1. hydroxylated monoclinic ZrO2(-111) surface (4.5 bridging OH/nm²), Cl atom (bonded to 2 F, and to O of the surface) of intact adsorbed ClF3, 0.75 nm⁻² coverage: PBEsol ΔSCF on r²SCAN+rVV10 geometries (remark: its lab check passed, but had no case like this; at best metastable, as a reacted form is lower; less sure, as electrons probably drifted into a level that the hole pulls down) Cl 2p3/2 BE (vs. E_vac of the adsorbate-free surface, one-point calibration to experiment) 207.97 eV
2. fluorinated monoclinic HfO2(001), with 7.6 bridging F per nm², Cl atom (bonded to Al) of intact adsorbed AlCl3, coverage 0.95 per nm²: PBEsol ΔSCF on r²SCAN+rVV10 geometries (remark: its lab check passed, but had no case like this; one of several forms of this termination; the surface is metastable, as it has a lower form) Cl 2p3/2 BE (vs. E_vac of the adsorbate-free surface, one-point calibration to experiment) 204.45 eV
3. non-crystalline Al2O3 carrying 7.2 OH per nm² of surface, Cl atom (bonded to Mo) of intact adsorbed MoCl5, 0.90 nm⁻² coverage: r²SCAN ΔSCF on r²SCAN+rVV10 geometries (remark: its lab check passed, but had no case like this; one small patch, and a learned potential made the glass; the surface is metastable, as it has a lower form; less sure, as electrons probably drifted into a level that the hole pulls down) Cl 2p3/2 BE (vs. E_vac of the adsorbate-free surface, one-point calibration to experiment) 204.35 eV
4. bare W(110), Cl atom (bonded to 3 W of the surface; one of 3 alike) of reacted WOCl4 (split into ClOW (on W) and 3 × Cl (on W)), coverage 0.88 per nm²: RPBE ΔSCF on r²SCAN+rVV10 geometries (remark: its lab check passed, but had no case like this; other products may be lower) binding energy of the Cl 2p3/2 photoemission line (zero at the Fermi level, calibrated using one measured line) 199.58 eV
5. bare AlN(10-10), Cl atom (in Cl3Ti; bonded to Ti) of the adsorbed product of the step TiCl4 → TiCl3* + Cl*, coverage 1.08 per nm²: PBEsol ΔSCF on r²SCAN+rVV10 geometries (remark: its lab check passed, but had no case like this; the product may have lower forms) Cl 2p3/2 BE (vs. E_vac of the adsorbate-free surface, one-point calibration to experiment) 203.05 eV
6. TiN(111) with a mixed O/OH termination (O:OH = 2:1) filling all sites of the next N layer, Cl atom (bonded to Ta; one of 4 alike) of intact adsorbed TaCl5, 1.08 nm⁻² coverage: r²SCAN ΔSCF on r²SCAN+rVV10 geometries (remark: its lab check passed, but had no case like this; an idealized termination; a bond of the surface opens) binding energy of the Cl 2p3/2 photoemission line (zero at the Fermi level, calibrated using one measured line) 198.89 eV
7. GaN(10-10) (clean surface), Cl atom (in Cl2HSi; bonded to Si, and to Ga of the surface) of reacted SiHCl3 (split into Cl2HSi (on Ga and N) and Cl (on Ga)), 1.01 nm⁻² coverage: HSE06 ΔSCF on r²SCAN+rVV10 geometries (remark: its lab check passed, but had no case like this; other products may be lower) Cl 2p3/2 BE (vs. E_vac of the adsorbate-free surface, one-point calibration to experiment) 205.27 eV
8. bare Ta(110) surface, Cl atom (bonded to 4 Ta of the surface) of reacted WCl5 (split into ClW (on Ta) and 4 × Cl (on Ta)), 0.81 nm⁻² coverage: r²SCAN ΔSCF on r²SCAN+rVV10 geometries (remark: its lab check passed, but had no case like this; other products may be lower) binding energy of the Cl 2p3/2 photoemission line (zero at the Fermi level, calibrated using one measured line) 199.89 eV
9. clean (0001) surface of α-quartz SiO2, reconstructed into siloxane bridges, Cl atom (in Cl3Hf; bonded to Hf; Cl-Hf 2.37 Å) of the adsorbed product of the step HfCl4 → HfCl3* + Cl*, 0.70 nm⁻² coverage: r²SCAN ΔSCF on r²SCAN+rVV10 geometries (remark: its lab check passed, but had no case like this; the product may have lower forms) Cl 2p3/2 BE (vs. E_vac of the adsorbate-free surface, one-point calibration to experiment) 204.14 eV
10. bare Si0.5Ge0.5(100), with buckled dimers (p(2×2)), Cl atom (in BCl2; bonded to B; one of 2 alike) of reacted BCl3 (split into BCl2 (on Ge) and Cl (on Si)), coverage 0.82 per nm²: r²SCAN ΔSCF on r²SCAN+rVV10 geometries (remark: its lab check passed, but had no case like this; one random arrangement of the alloy; other products may be lower) Cl 2p3/2 BE (vs. E_vac of the adsorbate-free surface, one-point calibration to experiment) 205.01 eV
11. bare Ge(100) p(2×2) surface with tilted dimers, Cl atom (in Cl5Si2; bonded to Si; Cl-Si 2.07 Å; one of 4 alike) of reacted Si2Cl6 (split into Cl5Si2 (on Ge) and Cl (on Ge)), 0.78 nm⁻² coverage: PBEsol ΔSCF on r²SCAN+rVV10 geometries (remark: its lab check passed, but had no case like this; other products may be lower) Cl 2p3/2 BE (vs. E_vac of the adsorbate-free surface, one-point calibration to experiment) 204.38 eV
12. hexagonal La2O3(0001) hydroxylated to 10.0 OH groups/nm², Cl atom (bonded to Mo, and to La of the surface; accepting 2 H bonds from O) of intact adsorbed MoO2Cl2, 0.83 nm⁻² coverage: PBEsol ΔSCF on r²SCAN+rVV10 geometries (remark: its lab check passed, but had no case like this; one of several forms of this termination; the surface is metastable, as it has a lower form; partly dissociated, with a bond stretched by over 18%; a bond of the surface opens; a little less sure, as it converged slowly) Cl 2p3/2 BE (vs. E_vac of the adsorbate-free surface, one-point calibration to experiment) 201.90 eV
13. bare Au(111) surface, Cl atom (in ClH2Si; bonded to Si) of the adsorbed product of the step SiH2Cl2 → SiH2Cl* + Cl*, 0.86 nm⁻² coverage: RPBE ΔSCF on r²SCAN+rVV10 geometries (remark: its lab check passed, but had no case like this; the real surface's full reconstruction is left out; the product may have lower forms) binding energy of the Cl 2p3/2 photoemission line (zero at the Fermi level, calibrated using one measured line) 198.77 eV
14. hydroxylated anatase TiO2(001), with 4.7 terminal OH per nm², Cl atom (in AlCl2; bonded to Al; accepting an H bond from O; one of 2 alike) of the adsorbed product of the step O-H* + AlCl3 → O-AlCl2* + HCl, coverage 0.78 per nm²: PBEsol ΔSCF on r²SCAN+rVV10 geometries (remark: its lab check passed, but had no case like this; the real surface's full reconstruction is left out; the product may have lower forms) Cl 2p3/2 BE (vs. E_vac of the adsorbate-free surface, one-point calibration to experiment) 204.46 eV
15. bare Cu(111), Cl atom (bonded to C, and to Cu of the surface) of intact adsorbed CH3Cl, coverage 1.14 per nm²: PBEsol ΔSCF on r²SCAN+rVV10 geometries binding energy of the Cl 2p3/2 photoemission line (zero at the Fermi level, calibrated using one measured line) 200.06 eV
16. clean cubic TaN(100) in a distorted geometry, Cl atom (bonded to Mo) of intact adsorbed MoOCl4, 0.65 nm⁻² coverage: PBEsol ΔSCF on r²SCAN+rVV10 geometries (remark: its lab check passed, but had no case like this; the thin slab distorts; the surface is metastable, as it has a lower form; partly dissociated, with a bond stretched by over 18%; the slab is probably too thin, so it may be 0.4 eV off; at best metastable, as a reacted form is lower) binding energy of the Cl 2p3/2 photoemission line (zero at the Fermi level, calibrated using one measured line) 197.24 eV
17. 1 ML H(fcc)/Ru(0001), Cl atom (bonded to In; one of 3 alike) of intact adsorbed InCl3, 0.99 nm⁻² coverage: PBEsol ΔSCF on r²SCAN+rVV10 geometries (remark: its lab check passed, but had no case like this) binding energy of the Cl 2p3/2 photoemission line (zero at the Fermi level, calibrated using one measured line) 197.45 eV
18. O-covered Ir(111) (0.25 ML, fcc sites, 2×2), Cl atom (bonded to Ir of the surface) of reacted MoCl5 (split into Cl4Mo (on Ir and O) and Cl (on Ir)), 0.98 nm⁻² coverage: RPBE ΔSCF on r²SCAN+rVV10 geometries (remark: its lab check passed, but had no case like this; other products may be lower) binding energy of the Cl 2p3/2 photoemission line (zero at the Fermi level, calibrated using one measured line) 196.93 eV
19. bare (111) surface of cubic bixbyite In2O3, Cl atom (bonded to Mo, and to In of the surface) of intact adsorbed MoO2Cl2, 0.56 nm⁻² coverage: r²SCAN ΔSCF on r²SCAN+rVV10 geometries (remark: its lab check passed, but had no case like this; at best metastable, as a reacted form is lower) Cl 2p3/2 BE (vs. E_vac of the adsorbate-free surface, one-point calibration to experiment) 204.54 eV
20. Si(111) slab with every first-layer Si singly terminated by Cl, surface Cl atom (bonded to C of the adsorbate; 0.8 Å above the adsorbate-free surface's top heavy atom) beside reacted CF2 (turned into CClF2 (with Cl from the slab, on Si)), 0.87 nm⁻² coverage: r²SCAN ΔSCF on r²SCAN+rVV10 geometries (remark: other products may be lower) Cl 2p3/2 BE (vs. E_vac of the adsorbate-free surface, one-point calibration to experiment) 205.06 eV
21. bare Pd(111) surface, Cl atom (bonded to 3 Pd of the surface; one of 2 alike) of reacted Si2Cl6 (split into Cl3Si (on Pd), 2 × Cl (on Pd) and ClSi (on Pd)), 0.95 nm⁻² coverage: PBEsol ΔSCF on r²SCAN+rVV10 geometries (remark: its lab check passed, but had no case like this; other products may be lower) binding energy of the Cl 2p3/2 photoemission line (zero at the Fermi level, calibrated using one measured line) 198.03 eV
22. adsorbate-free β-Ga2O3(010), Cl atom (bonded to O of the surface) of reacted Cl2 (split into Cl (on O) and Cl (on Ga)), 0.73 nm⁻² coverage: r²SCAN ΔSCF on r²SCAN+rVV10 geometries (remark: its lab check passed, but had no case like this; the surface is metastable, as it has a lower form; other products may be lower; less sure, as electrons probably drifted into a level that the hole pulls down) Cl 2p3/2 BE (vs. E_vac of the adsorbate-free surface, one-point calibration to experiment) 207.28 eV
23. bare Pt(111) surface, Cl atom (in Cl3MoO; bonded to Mo) of the adsorbed product of the step MoOCl4 → MoOCl3* + Cl*, 0.94 nm⁻² coverage: PBEsol ΔSCF on r²SCAN+rVV10 geometries (remark: its lab check passed, but had no case like this; the program warned about the relaxation's electronic state; the product may have lower forms; a charge-transfer final state, so the main line may lie higher) binding energy of the Cl 2p3/2 photoemission line (zero at the Fermi level, calibrated using one measured line) 197.72 eV
24. O-covered Mo(110) (0.50 ML, threefold sites, 2×1), Cl atom (bonded to W, and to 3 Mo of the surface) of intact adsorbed WCl5, 0.89 nm⁻² coverage: RPBE ΔSCF on r²SCAN+rVV10 geometries (remark: its lab check passed, but had no case like this; partly dissociated, with a bond stretched by over 18%; at best metastable, as a reacted form is lower; may include a change of magnetic state) binding energy of the Cl 2p3/2 photoemission line (zero at the Fermi level, calibrated using one measured line) 199.16 eV
25. bare Al(111) surface, Cl atom (bonded to Al of the surface; one of 2 alike) of reacted Cl2 (split into 2 × Cl (on Al)), 0.91 nm⁻² coverage: PBEsol ΔSCF on r²SCAN+rVV10 geometries (remark: its lab check passed, but had no case like this; other products may be lower) binding energy of the Cl 2p3/2 photoemission line (zero at the Fermi level, calibrated using one measured line) 198.14 eV